Compound & Symmetry & Method & Formation energy [eV/atom] & measured \\
\hline
Cr$_{11}$Mo$_{5}$ & Pm & DFT (LDA) & 0.10 & - \\
V$_{2}$ZnNa$_{2}$O$_{7}$ & P$\bar{4}$2$_{1}$m & r2SCAN+rVV10 & -2.36 & - \\
PdSrTeO$_{6}$ & P$\bar{3}$1c & r2SCAN+rVV10 & -1.57 & - \\
Mg3Si4O10(O2) & Cc & r2SCAN+rVV10 & -2.83 & - \\
TbS$_{2}$H & P2$_{1}$/m & r2SCAN+rVV10 & -1.59 & - \\
Ta$_{4}$Ra$_{5}$O$_{15}$ & P$\bar{3}$m1 & hybrid DFT (HSE06) & -3.02 & - \\
L12 GaNi$_{3}$ & - & DFT (r2SCAN) & -0.28 & - \\
PdSr & Pm$\bar{3}$m & r2SCAN+rVV10 & -0.51 & - \\
cubic dilithium sulfide & - & r2SCAN+rVV10 & -1.51 & formation enthalpy = -441.4 kJ/mol (298.15 K) \\
SrRh6B4 & P6/mmm & DFT (r2SCAN) & -0.47 & - \\
LaAsTe & Pnma & rev-vdW-DF2 & -1.34 & - \\
face-centered cubic palladium & - & DFT (PBEsol) & 0.00 & - \\
LiSbTeO$_{6}$ & P$\bar{3}$1c & DFT (r2SCAN) & -1.45 & - \\
Cd$_{4}$HgS$_{5}$ & I$\bar{4}$m2 & DFT (r2SCAN) & -0.69 & - \\
GaInZnCu$_{2}$Se$_{5}$ & C222$_{1}$ & hybrid DFT (HSE06) & -0.66 & - \\
ZnSe$_{2}$ (zinc diselenide) & P$\bar{4}$2$_{1}$m & r2SCAN+rVV10 & -0.45 & - \\
Sn$_{3}$Mg$_{5}$K$_{2}$ & I4/mmm & DFT (r2SCAN) & -0.27 & - \\
Ag2GeTe2S & Cmc21 & HSE06+D3 & -0.09 & - \\
Li$_{2}$CoTi$_{3}$P$_{6}$O$_{24}$ & R3 & r2SCAN+U & -2.59 & - \\
Co$_{4}$Y$_{8}$Sr & I4/m & DFT (r2SCAN) & 0.08 & - \\
Al$_{2}$Cu$_{2}$SeS$_{3}$ & C2 & hybrid DFT (HSE06) & -0.94 & - \\
Pr$_{4}$N$_{3}$ & R$\bar{3}$m & DFT (r2SCAN) & -1.32 & - \\
MoLa$_{2}$LiO$_{6}$ & P2$_{1}$/c & r2SCAN+U & -3.03 & - \\
SnAu$_{8}$S$_{6}$ & Pna2$_{1}$ & DFT (r2SCAN) & -0.09 & - \\